Computed values

amorphous oxide with a metal composition of In:Ga:Zn = 2:1:1, Ga atom (bonded to 4 O; 3.65 Å from the defect) at an O vacancy (charge 0; the missing O was bonded to 1 In, 1 Ga and 1 Zn; nearest metals Ga at 1.5 Å, In at 1.7 Å, Zn at 2.0 Å, Ga at 3.1 Å and Zn at 3.5 Å)
functional: DFT-r2SCAN
remark: such values missed their lab check; a learned potential made the glass
⁷¹Ga quadrupolar coupling constant C_Q: 8.2 MHz
asymmetry η<sub>Q</sub> of the quadrupole coupling tensor: 0.76

amorphous oxide with a metal composition of In:Ga:Zn = 5:1:3, Ga atom (bonded to 5 O at 1.84 to 2.06 Å), defect-free, melt-quenched sample 3
functional: r2SCAN with semicore states
remark: such values missed their lab check; a learned potential made the glass
⁷¹Ga quadrupolar coupling constant C_Q: -15.8 MHz

amorphous Ga-Zn-O with Ga:Zn = 1:1, Ga atom (bonded to 5 O; 3.48 Å from the defect) at an O vacancy holding one H (charge +1; as H on metal; the missing O was bonded to 3 Ga; nearest metals Ga at 1.7 Å, Ga at 2.0 Å, Ga at 2.7 Å, Zn at 3.2 Å and Zn at 3.2 Å)
functional: DFT-r2SCAN
remark: such values missed their lab check; a learned potential made the glass
⁷¹Ga quadrupolar coupling constant C_Q: 22.3 MHz
asymmetry η<sub>Q</sub> of the quadrupole coupling tensor: 0.25

amorphous InGaZnO4 of low density (5.53 g/cm³), Ga atom (neighbours O at 1.80, 1.82 and 1.84 Å; H at 1.63 Å; nearest metal Zn at 2.93 Å; 1.58 Å from the defect) at an O vacancy holding one H (charge -1; as H on metal; the missing O was bonded to 1 In and 2 Ga; nearest metals Ga at 1.6 Å, In at 2.1 Å, Ga at 2.5 Å, Zn at 3.4 Å and In at 3.5 Å)
functional: HSE06 on r2SCAN geometries
remark: such values missed their lab check; a learned potential made the glass; metals trap two of the electrons, and in HSE06 such forms are almost never as stable as charge +1; includes a lasting rearrangement of the glass
⁷¹Ga quadrupolar coupling constant C_Q: -16.6 MHz
asymmetry η<sub>Q</sub> of the quadrupole coupling tensor: 0.81